Simulation summary

| Crystal | Symmetry | System | Functional | Remark | Result |
|---|---|---|---|---|---|
| ordered Cd<sub>0.75</sub>Zn<sub>0.25</sub>S<sub>0.75</sub>Te<sub>0.25</sub>(010) | Cm | 6.2 Å film | HSE06 | - | average distance from each atom to its closest neighbor 2.445 Å; film thickness (nucleus to nucleus) 4.958 Å; minimum atomic pair distance r<sub>min</sub> 2.268 Å |
| MnCu2Ga | Fm-3m | (110) surface, 6.2 Å film | BEEF-vdW | doubtful | spin polarization around the Fermi energy -27.57 % |
| quadruple perovskite YV<sub>4</sub>Cu<sub>3</sub>O<sub>12</sub> | - | neutral copper monovacancy, 40-atom cell | BEEF-vdW | - | N(E) within ~0.4 eV of E<sub>F</sub> 0.365 states/eV per atom; spin polarization around the Fermi energy 52.39 %; net magnetic moment of the simulation cell (spin only) 2.713 μB; largest atomic spin magnetic moment 0.649 μB |
| CaInGe | P6<sub>3</sub>/mmc | neutral calcium on the indium site, 36-atom cell, from the pure elements | PBEsol | - | formation energy E<sub>f</sub> 0.31 eV |
| ScZr2Zn5 | I4/mmm | (100) surface, 6.6 Å film | HISS | - | computed bandgap energy 0.00 eV |
| tetragonal BaPdAlSi2(100) slab | I-4m2, no. 119 | 4.3 Å film | PBEsol+SOC | - | work function Φ 3.26 eV |
| TiTaO<sub>4</sub> | P2<sub>1</sub>/c | neutral titanium monovacancy, 36-atom cell, from the pure elements | HSE06 | doubtful: it includes the strain energy of another functional's geometry | formation energy E<sub>f</sub> 5.18 eV |
| MgSnZn<sub>2</sub>O<sub>4</sub>(010) | Cm | 6.7 Å film | HSE12 | - | computed lowest direct band-gap energy E<sub>dir</sub> 3.563 eV |
| ZrIrCuAl(110) | F-43m | 4.4 Å film | r2SCAN | - | work function Φ 3.81 eV |
| Zr<sub>3</sub>Ti<sub>2</sub>Sb<sub>3</sub> | P6<sub>3</sub>/mcm | tungsten-on-titanium substitution, 1 in 8 | PBEsol | - | N(E) within ~0.4 eV of E<sub>F</sub> 0.903 states/eV per atom |
| YAlNb2O8 | C2 | - | HSE06 | - | computed bandgap energy 4.18 eV |
| In<sub>2</sub>GaP<sub>2</sub>As | I-4m2 | silicon-on-gallium substitution, 1 in 5 | r2SCAN+D3(BJ)-ATM | - | substitution energy E<sub>sub</sub> 1.59 eV |
| ScIr<sub>2</sub>Ga<sub>4</sub>(0001) | R-3m | 13.8 Å film | HSE06 | - | work function Φ 3.99 eV |
| MoReS4 | Pm | sheet, 1 layer | HSEsol | - | VBM depth below vacuum 5.25 eV |
| Ti2Rh4Ni2B | I4/mmm | (101) surface, 4.4 Å film | HSE06 | - | N(E) within ~0.2 eV of E<sub>F</sub> 0.776 states/eV per atom |
| cubic Laves phase TiCo<sub>2</sub> | - | iron-on-cobalt substitution, 1 in 16 | optB88-vdW | - | N(E) within ~0.4 eV of E<sub>F</sub> 1.397 states/eV per atom; spin polarization around the Fermi energy -1.83 %; largest atomic spin magnetic moment 0.559 μB |
| Mg<sub>5</sub>ZnO<sub>6</sub> | R32 | indium-on-zinc substitution, 1 in 4 | HSE06 | doubtful: it includes the strain energy of another functional's geometry | substitution energy E<sub>sub</sub> 2.45 eV |
| IrInO<sub>4</sub>(001) | P2/c | 7.9 Å film | SCAN+rVV10 | - | work function Φ 6.00 eV |
| Hf<sub>2</sub>PdAg<sub>3</sub> | P4mm | copper-on-palladium substitution, 1 in 4 | r2SCAN | - | spin polarization around the Fermi energy 4.33 %; net magnetic moment of the simulation cell (spin only) 1.193 μB; largest atomic spin magnetic moment 0.248 μB |
| Y<sub>2</sub>Pt<sub>6</sub>Si(0001) | R-3m | 17.3 Å film | HSE06 | - | work function Φ 4.76 eV |
| Ga2AlB2P5 | Cm | - | r2SCAN | - | harmonic mean of the directional hole effective masses 0.288 m_e |
| Ta16V2N9 | Cm | far pair | optB88-vdW | - | N(E) within ~0.4 eV of E<sub>F</sub> 0.425 states/eV per atom |
| Mo<sub>5</sub>B<sub>2</sub>P | I4/mcm | - | SOGGA11 | - | V/N 12.5 Å³ per atom |
| Y<sub>3</sub>Si | Pnma | - | r2SCAN | - | computed bandgap energy 0.00 eV |